Computed values

monoclinic InGaO3 (100), 6.4 Å thick film / r²SCAN / ionization energy 7.01 eV
TaNbO5 in P21/m, (010) surface, 3.9 Å film / HSE06@PBE / ionization energy 7.99 eV